InGaZnO4 in P2/m, Pt-on-Ga substitution, ordered-cation model, N↑ − N↓ equivalent to 0 μB at q = +1 and 1 μB at q = 0 / r2SCAN (remark: a lower electronic state was found; such barriers missed their lab check, and real ones can be far lower) / classical barrier to electron trapping by the defect in charge state +1, from configuration-coordinate curves 0.03 eV / Marcus-theory energy barrier to electron capture, initial charge +1 0.04 eV / classical barrier for hole capture at charge state 0 (configuration-coordinate diagram) 0.04 eV / hole capture barrier from Marcus theory (initial charge state 0) 0.04 eV